First-principles data

| Crystal | Space group | Case | Method | Remark | Result |
|---|---|---|---|---|---|
| Tl3SbF6 | R3 | - | MS-PBEl | - | orientationally averaged effective hole mass (harmonic average) 1.744 m0 |
| SrIn2SnO6 | R-3 | +0.5% biaxial strain in the (0001) plane | DFT-PBEsol | doubtful | orientationally averaged effective hole mass (harmonic average) 2.388 m0 |
| Ag1 Gd1 O1 Se1 | No. 129 | - | DFT (r2SCAN) | - | orientationally averaged effective hole mass (harmonic average) 0.492 m0; isotropic shear modulus μ (Hill approximation) 38.49 GPa; Young's modulus (Voigt–Reuss–Hill average) 99.79 GPa; C11 159.1 GPa; C12 62.64 GPa; C13 51.26 GPa |
| sulfur | No. 15 | - | r2SCAN+D3(BJ) | - | orientationally averaged effective hole mass (harmonic average) 3.232 m0 |
| PbZn2O3 | Immm | - | DFT (LDA) | doubtful | orientationally averaged effective hole mass (harmonic average) 0.913 m0 |
| C7H9NO2S | No. 1 | under 2 GPa pressure | TASK | doubtful | orientationally averaged effective hole mass (harmonic average) 2.792 m0 |
| strontium stannate | No. 74 | - | mBJ | doubtful | orientationally averaged effective hole mass (harmonic average) 1.855 m0 |
| Bi1 Sc1 Se3 | No. 2 | cell parameters taken from ScBiS3 | DFT (r2SCAN) | - | orientationally averaged effective hole mass (harmonic average) 0.401 m0 |